Relaxed structures from a DFT study of NF3 adsorbed on bare Ni(111)

They can include metastable forms and reference structures, such as a clean host or a free molecule. Learned potentials proposed many of the starting structures, and made any amorphous part.

A slab (F3NNi64, net moment 50.1 μB), relaxed in r2SCAN+rVV10 with the first 32 atoms held:
68
Lattice="9.8011 0 0 -4.9006 8.488 0 0 0 23" pbc="T T F"
Ni 0 1.415 5
Ni 2.45 1.415 5
Ni 4.901 1.415 5
Ni 7.351 1.415 5
Ni -1.225 3.537 5
Ni 1.225 3.537 5
Ni 3.675 3.537 5
Ni 6.126 3.537 5
Ni -2.45 5.659 5
Ni 0 5.659 5
Ni 2.45 5.659 5
Ni 4.901 5.659 5
Ni -3.675 7.781 5
Ni -1.225 7.781 5
Ni 1.225 7.781 5
Ni 3.675 7.781 5
Ni 1.225 0.707 7.001
Ni 3.675 0.707 7.001
Ni 6.126 0.707 7.001
Ni 8.576 0.707 7.001
Ni 0 2.829 7.001
Ni 2.45 2.829 7.001
Ni 4.901 2.829 7.001
Ni 7.351 2.829 7.001
Ni -1.225 4.951 7.001
Ni 1.225 4.951 7.001
Ni 3.675 4.951 7.001
Ni 6.126 4.951 7.001
Ni -2.45 7.073 7.001
Ni 0 7.073 7.001
Ni 2.45 7.073 7.001
Ni 4.901 7.073 7.001
Ni -1.21 2.116 8.984
Ni 1.236 2.115 8.986
Ni 3.688 2.114 8.989
Ni 6.138 2.115 8.988
Ni -2.436 4.237 8.989
Ni 2.461 4.237 8.989
Ni 4.913 4.236 8.989
Ni 0.013 4.25 9.019
Ni -3.661 6.359 8.986
Ni -1.201 6.352 9.017
Ni 1.226 6.35 9.019
Ni 3.686 6.36 8.985
Ni -4.888 8.48 8.985
Ni -2.437 8.478 8.985
Ni 0.013 8.478 8.989
Ni 2.463 8.478 8.985
Ni 0.021 1.4 10.969
Ni 2.471 1.402 10.973
Ni 4.921 1.407 10.975
Ni 7.372 1.402 10.972
Ni -1.218 3.506 10.962
Ni 1.261 3.505 10.964
Ni 3.701 3.522 10.976
Ni 6.143 3.522 10.976
Ni -2.453 5.644 10.964
Ni 2.495 5.643 10.963
Ni 4.921 5.646 10.973
Ni -3.657 7.77 10.97
Ni -1.214 7.79 10.963
Ni 1.255 7.789 10.963
Ni 3.698 7.77 10.969
Ni 0.021 5.646 11.145
N 0.019 5.648 13.108
F 0.12 4.41 13.743
F -1.106 6.178 13.742
F 1.039 6.357 13.743

A slab (F3NNi64, net moment 49.9 μB), relaxed in r2SCAN+rVV10 with the first 32 atoms held:
68
Lattice="9.8011 0 0 -4.9006 8.488 0 0 0 23" pbc="T T F"
Ni 0 1.415 5
Ni 2.45 1.415 5
Ni 4.901 1.415 5
Ni 7.351 1.415 5
Ni -1.225 3.537 5
Ni 1.225 3.537 5
Ni 3.675 3.537 5
Ni 6.126 3.537 5
Ni -2.45 5.659 5
Ni 0 5.659 5
Ni 2.45 5.659 5
Ni 4.901 5.659 5
Ni -3.675 7.781 5
Ni -1.225 7.781 5
Ni 1.225 7.781 5
Ni 3.675 7.781 5
Ni 1.225 0.707 7.001
Ni 3.675 0.707 7.001
Ni 6.126 0.707 7.001
Ni 8.576 0.707 7.001
Ni 0 2.829 7.001
Ni 2.45 2.829 7.001
Ni 4.901 2.829 7.001
Ni 7.351 2.829 7.001
Ni -1.225 4.951 7.001
Ni 1.225 4.951 7.001
Ni 3.675 4.951 7.001
Ni 6.126 4.951 7.001
Ni -2.45 7.073 7.001
Ni 0 7.073 7.001
Ni 2.45 7.073 7.001
Ni 4.901 7.073 7.001
Ni 7.349 0.008 9.034
Ni 1.233 2.122 8.97
Ni 3.689 2.131 8.997
Ni 6.137 2.125 8.993
Ni 8.574 2.123 8.993
Ni -0.008 4.24 9.034
Ni 4.921 4.232 9.017
Ni 7.353 4.232 8.993
Ni 2.466 4.253 8.999
Ni 3.675 6.346 8.999
Ni 6.125 6.349 8.997
Ni -1.212 6.35 8.984
Ni 1.243 6.355 9
Ni -2.435 8.479 8.983
Ni 0.02 8.484 8.984
Ni 4.904 8.48 8.97
Ni -1.243 7.79 10.948
Ni 0.051 1.384 10.953
Ni 2.456 1.393 10.963
Ni 4.873 1.382 10.953
Ni 7.363 1.368 11.026
Ni -1.179 3.548 11.027
Ni 1.216 3.479 10.952
Ni 3.683 3.46 11.047
Ni 6.139 3.528 11.036
Ni -0.006 5.642 11.014
Ni -2.437 5.698 10.954
Ni 4.97 5.69 11.047
Ni -3.654 7.786 10.963
Ni 1.236 7.793 11.014
Ni 3.721 7.816 10.952
Ni 2.44 5.664 11.138
N 3.777 4.892 12.126
F 7.381 2.811 12.43
F 1.069 6.455 12.496
F 3.743 4.912 13.538

A slab (F3NNi64, net moment 39.4 μB), relaxed in rev-vdW-DF2 with the first 32 atoms held:
68
Lattice="9.8913 0 0 -4.9457 8.5661 0 0 0 23.2116" pbc="T T F"
Ni 0 1.428 5.046
Ni 2.472 1.428 5.046
Ni 4.946 1.428 5.046
Ni 7.419 1.428 5.046
Ni -1.236 3.57 5.046
Ni 1.236 3.57 5.046
Ni 3.709 3.57 5.046
Ni 6.182 3.57 5.046
Ni -2.473 5.711 5.046
Ni 0 5.711 5.046
Ni 2.473 5.711 5.046
Ni 4.946 5.711 5.046
Ni -3.709 7.853 5.046
Ni -1.236 7.853 5.046
Ni 1.236 7.853 5.046
Ni 3.709 7.853 5.046
Ni 1.236 0.714 7.065
Ni 3.709 0.714 7.065
Ni 6.182 0.714 7.065
Ni 8.655 0.714 7.065
Ni 0 2.855 7.065
Ni 2.472 2.855 7.065
Ni 4.946 2.855 7.065
Ni 7.419 2.855 7.065
Ni -1.236 4.997 7.065
Ni 1.236 4.997 7.065
Ni 3.709 4.997 7.065
Ni 6.182 4.997 7.065
Ni -2.473 7.138 7.065
Ni 0 7.138 7.065
Ni 2.473 7.138 7.065
Ni 4.946 7.138 7.065
Ni -1.23 2.141 9.071
Ni 1.238 2.142 9.073
Ni 3.712 2.138 9.075
Ni 6.187 2.138 9.075
Ni -2.468 4.281 9.072
Ni 0.004 4.299 9.108
Ni 2.476 4.28 9.072
Ni 4.95 4.281 9.075
Ni -3.701 6.423 9.073
Ni -1.216 6.413 9.109
Ni 1.225 6.412 9.108
Ni 3.71 6.423 9.071
Ni -4.942 8.563 9.073
Ni -2.469 8.56 9.071
Ni 0.004 8.563 9.072
Ni 2.476 8.56 9.073
Ni 0.003 1.422 11.07
Ni 2.477 1.424 11.07
Ni 4.95 1.431 11.072
Ni 7.424 1.425 11.071
Ni -1.248 3.547 11.057
Ni 1.257 3.546 11.061
Ni 3.719 3.564 11.073
Ni 6.181 3.563 11.072
Ni -2.495 5.705 11.061
Ni 2.503 5.705 11.058
Ni 4.949 5.709 11.07
Ni -3.709 7.852 11.071
Ni -1.244 7.874 11.058
Ni 1.249 7.872 11.06
Ni 3.716 7.851 11.07
Ni 0.003 5.709 11.287
N 0.007 5.706 13.154
F 0.601 4.578 13.829
F -1.264 5.756 13.83
F 0.688 6.783 13.831

A slab (F3NNi64, net moment 39.9 μB), relaxed in vdW-DF2 with the first 32 atoms held:
68
Lattice="10.2343 0 0 -5.1172 8.8632 0 0 0 24.0166" pbc="T T F"
Ni 0 1.478 5.221
Ni 2.558 1.478 5.221
Ni 5.118 1.478 5.221
Ni 7.676 1.478 5.221
Ni -1.279 3.693 5.221
Ni 1.279 3.693 5.221
Ni 3.837 3.693 5.221
Ni 6.397 3.693 5.221
Ni -2.558 5.909 5.221
Ni 0 5.909 5.221
Ni 2.558 5.909 5.221
Ni 5.118 5.909 5.221
Ni -3.837 8.125 5.221
Ni -1.279 8.125 5.221
Ni 1.279 8.125 5.221
Ni 3.837 8.125 5.221
Ni 1.279 0.738 7.31
Ni 3.837 0.738 7.31
Ni 6.397 0.738 7.31
Ni 8.955 0.738 7.31
Ni 0 2.954 7.31
Ni 2.558 2.954 7.31
Ni 5.118 2.954 7.31
Ni 7.676 2.954 7.31
Ni -1.279 5.17 7.31
Ni 1.279 5.17 7.31
Ni 3.837 5.17 7.31
Ni 6.397 5.17 7.31
Ni -2.558 7.386 7.31
Ni 0 7.386 7.31
Ni 2.558 7.386 7.31
Ni 5.118 7.386 7.31
Ni 0 0.01 9.388
Ni 2.578 0.003 9.412
Ni 5.125 0.003 9.401
Ni 7.667 0.003 9.399
Ni 1.282 2.206 9.381
Ni 3.849 2.182 9.433
Ni 6.402 2.213 9.404
Ni -2.546 4.426 9.366
Ni 0.001 4.415 9.421
Ni 2.542 4.415 9.382
Ni 5.126 4.416 9.38
Ni -3.816 6.65 9.382
Ni -1.278 6.642 9.393
Ni 1.279 6.646 9.363
Ni 3.84 6.647 9.356
Ni 8.952 2.2 9.451
Ni 3.846 3.732 11.416
Ni 2.625 5.878 11.419
Ni 5.085 5.944 11.42
Ni -3.847 8.104 11.42
Ni 3.86 8.096 11.432
Ni -0.019 1.439 11.513
Ni 7.711 1.432 11.52
Ni 2.581 1.465 11.513
Ni 5.09 1.566 11.537
Ni -1.273 3.7 11.484
Ni 1.303 3.709 11.494
Ni 6.346 3.771 11.464
Ni -2.624 5.931 11.483
Ni 0.051 5.859 11.531
Ni 1.34 8.055 11.543
Ni -1.318 8.152 11.57
N -0.019 7.359 12.475
F 6.418 1.494 13.033
F 1.301 2.19 12.977
F -2.511 4.406 12.957

A slab (F3NNi64, net moment 39.4 μB), relaxed in rev-vdW-DF2 with the first 32 atoms held:
68
Lattice="9.8913 0 0 -4.9457 8.5661 0 0 0 23.2116" pbc="T T F"
Ni 0 1.428 5.046
Ni 2.472 1.428 5.046
Ni 4.946 1.428 5.046
Ni 7.419 1.428 5.046
Ni -1.236 3.57 5.046
Ni 1.236 3.57 5.046
Ni 3.709 3.57 5.046
Ni 6.182 3.57 5.046
Ni -2.473 5.711 5.046
Ni 0 5.711 5.046
Ni 2.473 5.711 5.046
Ni 4.946 5.711 5.046
Ni -3.709 7.853 5.046
Ni -1.236 7.853 5.046
Ni 1.236 7.853 5.046
Ni 3.709 7.853 5.046
Ni 1.236 0.714 7.065
Ni 3.709 0.714 7.065
Ni 6.182 0.714 7.065
Ni 8.655 0.714 7.065
Ni 0 2.855 7.065
Ni 2.472 2.855 7.065
Ni 4.946 2.855 7.065
Ni 7.419 2.855 7.065
Ni -1.236 4.997 7.065
Ni 1.236 4.997 7.065
Ni 3.709 4.997 7.065
Ni 6.182 4.997 7.065
Ni -2.473 7.138 7.065
Ni 0 7.138 7.065
Ni 2.473 7.138 7.065
Ni 4.946 7.138 7.065
Ni 0.008 4.28 9.047
Ni 0.001 0.001 9.069
Ni -1.228 2.14 9.086
Ni 1.229 2.138 9.113
Ni 3.718 2.14 9.061
Ni 6.21 2.149 9.129
Ni -2.466 4.282 9.086
Ni 2.469 4.276 9.076
Ni 4.953 4.28 9.072
Ni -3.702 6.417 9.068
Ni -1.239 6.407 9.112
Ni 1.236 6.414 9.076
Ni 3.73 6.429 9.119
Ni -2.463 8.564 9.061
Ni 0.008 8.563 9.062
Ni 2.48 8.563 9.073
Ni 3.699 3.54 11.046
Ni 1.215 7.844 11.049
Ni -3.666 7.867 11.027
Ni 0.059 1.4 11.1
Ni 2.51 1.417 11.07
Ni 4.935 1.412 11.069
Ni 7.383 1.424 11.12
Ni 6.17 3.525 11.119
Ni -1.236 3.558 11.092
Ni 2.497 5.715 11.053
Ni 4.92 5.719 11.106
Ni -2.458 5.757 11.101
Ni 3.711 7.811 11.107
Ni -1.221 7.873 11.069
Ni 1.29 3.55 11.173
Ni 0.019 5.751 11.167
N -0.006 4.275 12.188
F 8.649 0.689 12.524
F 6.157 4.996 12.524
F -0.05 4.26 13.636

A slab (F3NNi64, net moment 39.7 μB), relaxed in vdW-DF2 with the first 32 atoms held:
68
Lattice="10.2343 0 0 -5.1172 8.8632 0 0 0 24.0166" pbc="T T F"
Ni 0 1.478 5.221
Ni 2.558 1.478 5.221
Ni 5.118 1.478 5.221
Ni 7.676 1.478 5.221
Ni -1.279 3.693 5.221
Ni 1.279 3.693 5.221
Ni 3.837 3.693 5.221
Ni 6.397 3.693 5.221
Ni -2.558 5.909 5.221
Ni 0 5.909 5.221
Ni 2.558 5.909 5.221
Ni 5.118 5.909 5.221
Ni -3.837 8.125 5.221
Ni -1.279 8.125 5.221
Ni 1.279 8.125 5.221
Ni 3.837 8.125 5.221
Ni 1.279 0.738 7.31
Ni 3.837 0.738 7.31
Ni 6.397 0.738 7.31
Ni 8.955 0.738 7.31
Ni 0 2.954 7.31
Ni 2.558 2.954 7.31
Ni 5.118 2.954 7.31
Ni 7.676 2.954 7.31
Ni -1.279 5.17 7.31
Ni 1.279 5.17 7.31
Ni 3.837 5.17 7.31
Ni 6.397 5.17 7.31
Ni -2.558 7.386 7.31
Ni 0 7.386 7.31
Ni 2.558 7.386 7.31
Ni 5.118 7.386 7.31
Ni 2.565 -0.001 9.369
Ni 7.682 0 9.388
Ni 10.229 0.003 9.382
Ni -1.275 2.215 9.405
Ni 1.266 2.213 9.434
Ni 3.845 2.217 9.369
Ni -2.557 4.432 9.405
Ni 0.003 4.429 9.357
Ni 2.549 4.424 9.388
Ni 5.124 4.432 9.386
Ni -1.288 6.628 9.433
Ni 1.272 6.637 9.388
Ni 6.398 6.638 9.381
Ni 3.857 6.656 9.441
Ni 0.006 8.861 9.369
Ni 6.426 2.229 9.453
Ni 3.822 3.66 11.421
Ni 2.579 5.917 11.43
Ni -3.788 8.148 11.402
Ni 1.247 8.122 11.425
Ni 0.083 1.454 11.49
Ni 2.601 1.467 11.453
Ni 5.096 1.461 11.452
Ni 7.61 1.486 11.521
Ni 6.373 3.626 11.52
Ni -1.299 3.679 11.48
Ni 5.064 5.931 11.499
Ni -2.534 5.983 11.491
Ni 3.833 8.063 11.503
Ni -1.266 8.158 11.453
Ni 1.357 3.661 11.586
Ni 0.014 5.983 11.579
N -0.006 4.427 12.529
F 8.944 0.709 12.904
F 6.36 5.172 12.905
F -0.07 4.408 14.082
